We ran r²SCAN on monoclinic Pb2GeSi5 [Cm] (-1% uniaxial deformation along [010]) and found that its calculated band gap is 0.0 eV.
We ran DFT-LDA on θ-Al2O3 [C2/m] (-2.4% uniaxial strain along [001]) and found that its calculated band gap is 4.6 eV. When unstrained Al2O3 (θ, C2/m) is measured, the band gap is 7.4 eV.
When monoclinic AlGa2As3 [Cm] is calculated with GGA-PBEsol, the calculated band gap is 0.6 eV.
When orthorhombic In3GaSb4 [Amm2] is calculated with LDA (VWN), the calculated band gap is 0.0 eV.
When monoclinic GeSi2N4 [P2_1/m] (+0.8% uniaxial deformation along [010]) is calculated with HSE06@PBE, the calculated band gap is 5.1 eV.
When cubic Zn3Ni2Si [Fd-3m] (external pressure of 6 GPa) is calculated with RPBE, the calculated band gap is 0.0 eV.
We ran HSE06@PBE on tetragonal Ca4AsI5 [I4/mmm] and found that its calculated band gap is 2.9 eV.
When cubic In4As3P [P-43m] is calculated with HSEsol, the calculated band gap is 0.8 eV.
When tetragonal Pb2LuAsO6 [P4/mmm] (external pressure of 20 GPa) is calculated with r²SCAN+D3(BJ), the calculated band gap is 0.0 eV.
When cubic GeSi7 [P-43m] is calculated with rSCAN, the calculated band gap is 0.6 eV.
We ran HSE06@PBE on orthorhombic MoW3S4Se4 [Pmm2] (-1% (010) biaxial strain) and found that its calculated band gap is 1.3 eV.
When monoclinic Sn3Ge3N8 [Pm] is calculated with HSE06@PBE, the calculated band gap is 1.9 eV.